TaAl2 in P6/mmm by r2SCAN -> volumetric mass density 8.11 g/cm^3, cohesive energy of the solid 5.22 eV per atom, total DOS at the Fermi energy 0.69 per eV per atom
Sn4Sb3 in R-3m by r2SCAN -> volumetric mass density 6.73 g/cm^3, cohesive energy of the solid 2.91 eV per atom, total DOS at the Fermi energy 0.309 per eV per atom